Simulation summary

crystal; space group; system; theory; remark; result
Ga4Al2P3As3; P-4m2; +4.5% uniaxial strain along [100]; HSE06; -; calculated Eg (direct) 1.680 eV
Sc2YAlN4; P4mm; -; MACE-MPA-0 (machine-learned potential); -; frequency of the lowest Γ-point optical mode (negative values denote imaginary frequencies) -272.5 cm^-1
PbSiS4; I-4; -; PBEsol; -; bulk modulus B0 16 GPa
GeZr3O8; I-42m; -; r2SCAN+rVV10; -; calculated Eg (direct) 4.782 eV
Hf5Ga2C3; R-3m; at 8 GPa; PBEsol; without LO-TO splitting; highest Γ-point phonon frequency 655 cm^-1
Na2Al2Se3S; P1; -; PBEsol; -; static dielectric constant κ 9.6
Ca2ThS4; Cmmm; -; PBEsol; -; calculated band gap 2.23 eV
InGaAl2N3As; Pm; -; LAK; doubtful: it includes the strain energy of another functional's geometry; mixing enthalpy with respect to Pm Ga2Al2N3As and Pm In2Al2N3As 62.27 meV atom⁻¹